Calculated properties

The point defect V$_\text{Ca}^{0}$ in Ca$_3$Y$_3$AgS$_8$ (R-3m) (30-atom cell, from the pure elements) was studied in MS1 (remark: doubtful: it includes the strain energy of another functional's geometry), where its E$_{form}$ equals 4.01 eV.